| Crystal | Symmetry | System | Theory | Remark | Result |
|---|---|---|---|---|---|
| BaMoN3 | #12 | - | r2SCAN | has imaginary modes | most imaginary phonon frequency -32 1/cm; phonon cut-off frequency ν_max 1235 1/cm |
| NaBa4Bi3O12 | #229 | electrons | r2SCAN+SOC | - | absolute Seebeck coefficient S(T = 300 K) at doping level N = 1e+18 cm⁻³ -351 uV/K; absolute Seebeck coefficient S(T = 300 K) at doping level N = 1e+19 cm⁻³ -167 uV/K; absolute Seebeck coefficient S(T = 300 K) at doping level N = 1e+20 cm⁻³ -48 uV/K |
| Ca4MnF10 | #166 | - | r2SCAN+U | - | shortest Mn–F bond length 2.19 angstrom; shortest Ca–F bond length 2.32 angstrom |
| GaAl3As4 | P-43m | electrons | r2SCAN+SOC | - | maximum PF/τ at room temperature with a Seebeck coefficient of at least 100 μV/K in magnitude 1.7 ×10¹⁰ W/(m K² s); maximum PF/τ at 600 K with a Seebeck coefficient of at least 100 μV/K in magnitude 26 ×10¹⁰ W/(m K² s) |